r²SCAN predicts that hexagonal Zr5Si3B [P63/mcm] has a volume of 17.5 Å³ per atom.